* (100)-oriented Zn2Ag3Mg3 surface [Immm], 5.0 Å thick: PET-OMat-S (machine-learned potential) surface energy γ 0.89 J m-2
* (0001)-oriented MoTa4 surface [R-3m], 4.7 Å thick: DFT-PBEsol N(E) within ~0.2 eV of EF 1.071 states/eV per atom
* ZnNi14Ta [P4/mmm], neutral V_Ni (site 4 of 5), 32-atom simulation cell, with respect to the elemental phases: DFT-PBEsol energy of formation 1.38 eV
* ZrSrSe3 [Pnma]: DFT (r2SCAN) formation energy -1.89 eV per atom
* CaTiIr2Ge [I-4m2], (100) surface, 4.0 Å film: DFT (LDA) (remark: doubtful: it includes the strain energy of another functional's geometry) surface energy γ 1.62 J m-2
* NiIrY2B2N2 [P-4m2], neutral V_Ir, 32-atom supercell: DFT (r2SCAN) N(E) within ~0.4 eV of EF 0.291 states/eV per atom
* Mn5Si3-type Y5Si3, La_Y (8-fold site), 1 of 20 replaced: DFT-PBEsol substitution energy 0.58 eV
* HgCd4SeTe4 [Cm], Zn_Cd (site 4 of 4), 1 of 12 replaced: hybrid DFT (HSE06) (remark: doubtful: it includes the strain energy of another functional's geometry) substitution energy -0.04 eV